Computed values

Sr2Rh2Ir [Immm] was studied in r2SCAN, where its formation energy equals -0.27 eV per atom.
Hf5VRu4 [P4/mmm] was studied in r2SCAN, where its volume equals 17.2 Å³ per atom.